DFT results

SevenNet-0 (machine-learned potential) run on C7Hf3Si4 (R3m) finished: Voigt–Reuss–Hill shear modulus = 60.78 GPa, VRH-averaged elastic modulus E = 164.9 GPa, elastic stiffness constant C11 = 313.2 GPa, elastic stiffness constant C12 = 143.2 GPa, elastic stiffness constant C13 = 118.8 GPa, elastic stiffness constant C33 = 337.4 GPa
PBEsol run on CrH6K2Li (P-3m1) finished: Voigt–Reuss–Hill shear modulus = 9.91 GPa, VRH-averaged elastic modulus E = 24.91 GPa, elastic stiffness constant C11 = 39.31 GPa, elastic stiffness constant C12 = 10.88 GPa, elastic stiffness constant C13 = -2.04 GPa, elastic stiffness constant C33 = 62.03 GPa
PET-OMAD-S (machine-learned potential) run on GaNb2Si (P63/mmc) finished: Voigt–Reuss–Hill shear modulus = 81.89 GPa, VRH-averaged elastic modulus E = 205.6 GPa, elastic stiffness constant C11 = 217.7 GPa, elastic stiffness constant C12 = 74.74 GPa, elastic stiffness constant C13 = 116.2 GPa, elastic stiffness constant C33 = 219.5 GPa
PET-OMat-S (machine-learned potential) run on Fe2ZrSn2 (I4/mmm) finished: Voigt–Reuss–Hill shear modulus = 31.60 GPa, VRH-averaged elastic modulus E = 86.21 GPa, elastic stiffness constant C11 = 123.8 GPa, elastic stiffness constant C12 = 103.0 GPa, elastic stiffness constant C13 = 88.96 GPa, elastic stiffness constant C33 = 141.8 GPa
SevenNet-l3i5 (machine-learned potential) run on CoIr4Ru3 (Amm2) finished: Voigt–Reuss–Hill shear modulus = 117.1 GPa, VRH-averaged elastic modulus E = 313.7 GPa, ν (Hill average) = 0.340, polycrystalline P-wave velocity = 5.345 km s⁻¹, polycrystalline shear wave velocity = 2.635 km s⁻¹, θD from elastic constants = 366.1 K
r2SCAN+D3(BJ) run on GeSeS (P-4m2) (remark: doubtful: the cell is unstable against strain in DFT) finished: Voigt–Reuss–Hill shear modulus = 17.82 GPa, VRH-averaged elastic modulus E = 45.28 GPa, elastic stiffness constant C11 = 140.5 GPa, elastic stiffness constant C12 = -0.99 GPa, elastic stiffness constant C13 = 13.68 GPa, elastic stiffness constant C33 = 28.75 GPa
MACE-MPA-0 (machine-learned potential) run on AlMn8Ti3 (P3m1) finished: Voigt–Reuss–Hill shear modulus = 65.64 GPa, VRH-averaged elastic modulus E = 175.1 GPa, elastic stiffness constant C11 = 274.6 GPa, elastic stiffness constant C12 = 138.0 GPa, elastic stiffness constant C13 = 119.6 GPa, elastic stiffness constant C33 = 277.4 GPa
PET-OMat-S+D3(BJ) (machine-learned potential) run on MgZnHg4Te6 (Cm) finished: Voigt–Reuss–Hill shear modulus = 13.97 GPa, VRH-averaged elastic modulus E = 37.50 GPa, ν (Hill average) = 0.343, polycrystalline P-wave velocity = 2.917 km s⁻¹, polycrystalline shear wave velocity = 1.428 km s⁻¹, θD from elastic constants = 148.1 K
PET-MAD-S 1.6 (machine-learned potential) run on Ca2ClN2 (C2/c) finished: Voigt–Reuss–Hill shear modulus = 28.62 GPa, VRH-averaged elastic modulus E = 72.16 GPa, ν (Hill average) = 0.261, polycrystalline P-wave velocity = 5.622 km s⁻¹, polycrystalline shear wave velocity = 3.199 km s⁻¹, θD from elastic constants = 411.3 K
MACE-MPA-0 (machine-learned potential) run on AgSe3Sn2 (C2/m), C2/m ordering finished: Voigt–Reuss–Hill shear modulus = 18.34 GPa, VRH-averaged elastic modulus E = 49.25 GPa, largest normal-mode wavenumber at the simulation cell's Brillouin-zone center = 142.5 cm^-1, energy relative to the Immm ordering = -2.571 meV/atom, ν (Hill average) = 0.343, polycrystalline P-wave velocity = 3.443 km s⁻¹
rVV10 run on C10H12As2 (P-1) finished: Voigt–Reuss–Hill shear modulus = 4.22 GPa, VRH-averaged elastic modulus E = 11.27 GPa, ν (Hill average) = 0.335
r2SCAN run on Ba4HgPb2 (R-3m), on the lattice of Sr4HgPb2 finished: Voigt–Reuss–Hill shear modulus = 14.63 GPa, VRH-averaged elastic modulus E = 39.08 GPa, elastic stiffness constant C11 = 61.97 GPa, elastic stiffness constant C12 = 33.13 GPa, elastic stiffness constant C13 = 26.50 GPa
PET-OMat-S (machine-learned potential) run on EuNi (Cmcm) finished: Voigt–Reuss–Hill shear modulus = 23.54 GPa, VRH-averaged elastic modulus E = 60.01 GPa, ν (Hill average) = 0.275, polycrystalline P-wave velocity = 3.120 km s⁻¹, polycrystalline shear wave velocity = 1.740 km s⁻¹, θD from elastic constants = 204.3 K
SevenNet-0 (machine-learned potential) run on Li2SnTe3 (Cm), Cm ordering finished: Voigt–Reuss–Hill shear modulus = 5.86 GPa, VRH-averaged elastic modulus E = 15.88 GPa, largest normal-mode wavenumber at the simulation cell's Brillouin-zone center = 295.8 cm^-1, energy relative to the Imm2 ordering = 40.72 meV/atom, ν (Hill average) = 0.356, polycrystalline P-wave velocity = 2.449 km s⁻¹
MACE-MPA-0+D3(BJ) (machine-learned potential) run on TaOBr2I (C2/m) finished: Voigt–Reuss–Hill shear modulus = 16.89 GPa, VRH-averaged elastic modulus E = 41.51 GPa, ν (Hill average) = 0.228
PET-OMAD-S (machine-learned potential) run on CSScY (P63mc) finished: Voigt–Reuss–Hill shear modulus = 82.95 GPa, VRH-averaged elastic modulus E = 199.9 GPa, elastic stiffness constant C11 = 212.8 GPa, elastic stiffness constant C12 = 61.77 GPa, elastic stiffness constant C13 = 56.77 GPa, elastic stiffness constant C33 = 240.4 GPa
MACE-MPA-0 (machine-learned potential) run on Cu3MnZn4 (P4/mmm) finished: Voigt–Reuss–Hill shear modulus = 36.79 GPa, VRH-averaged elastic modulus E = 98.75 GPa, elastic stiffness constant C11 = 152.0 GPa, elastic stiffness constant C12 = 56.67 GPa, elastic stiffness constant C13 = 101.7 GPa, elastic stiffness constant C33 = 117.2 GPa
MACE-MPA-0 (machine-learned potential) run on O2TlYb (R-3m) (remark: doubtful: it relaxed to a cell whose proportions differ from the given one's by over 8%) finished: Voigt–Reuss–Hill shear modulus = 31.51 GPa, VRH-averaged elastic modulus E = 85.41 GPa, elastic stiffness constant C11 = 158.5 GPa, elastic stiffness constant C12 = 75.75 GPa, elastic stiffness constant C13 = 76.38 GPa, elastic stiffness constant C33 = 120.7 GPa
PBEsol run on InIrRh6 (P4/mmm) finished: Voigt–Reuss–Hill shear modulus = 134.7 GPa, VRH-averaged elastic modulus E = 344.9 GPa, elastic stiffness constant C11 = 415.8 GPa, elastic stiffness constant C12 = 194.8 GPa, elastic stiffness constant C13 = 188.8 GPa, elastic stiffness constant C33 = 381.2 GPa
SevenNet-0 (machine-learned potential) run on B2CSe (I-42d) finished: Voigt–Reuss–Hill shear modulus = 104.7 GPa, VRH-averaged elastic modulus E = 261.0 GPa, elastic stiffness constant C11 = 255.7 GPa, elastic stiffness constant C12 = 110.2 GPa, elastic stiffness constant C13 = 130.6 GPa, elastic stiffness constant C33 = 298.6 GPa
PET-OMAD-S+D3(BJ) (machine-learned potential) run on HfS3Se3SnZr (Cm) finished: Voigt–Reuss–Hill shear modulus = 27.37 GPa, VRH-averaged elastic modulus E = 68.25 GPa, ν (Hill average) = 0.247
PET-OMat-S (machine-learned potential) run on Pt4RuZn (P4/mmm) finished: Voigt–Reuss–Hill shear modulus = 87.86 GPa, VRH-averaged elastic modulus E = 233.1 GPa, elastic stiffness constant C11 = 374.7 GPa, elastic stiffness constant C12 = 136.0 GPa, elastic stiffness constant C13 = 174.4 GPa, elastic stiffness constant C33 = 302.5 GPa
PET-OMat-S (machine-learned potential) run on Sr2Rh2Co (Immm) finished: Voigt–Reuss–Hill shear modulus = 22.88 GPa, VRH-averaged elastic modulus E = 60.97 GPa, ν (Hill average) = 0.332, polycrystalline P-wave velocity = 3.724 km s⁻¹, polycrystalline shear wave velocity = 1.866 km s⁻¹, θD from elastic constants = 221.6 K
MACE-MPA-0 (machine-learned potential) run on CoCu3Sn4 (P-3m1) finished: Voigt–Reuss–Hill shear modulus = 30.54 GPa, VRH-averaged elastic modulus E = 81.37 GPa, elastic stiffness constant C11 = 115.8 GPa, elastic stiffness constant C12 = 72.35 GPa, elastic stiffness constant C13 = 54.77 GPa, elastic stiffness constant C33 = 132.5 GPa